First-principles data

compound & symmetry & case & functional & remark & result \\
\hline
Y3Al5O12 garnet & - & Ag_{i} defect & r²SCAN & the guest may have taken a host atom's site & Ag–O nearest-neighbour bond length for charge -1 2.36 Å \\
Aurivillius-phase SBT & Cmc21 & Ag_{Bi} defect & HSE06 & - & Ag–O nearest-neighbour bond length for charge -2 2.40 Å; displacement of Ag from the lattice site in charge state -2 0.15 Å \\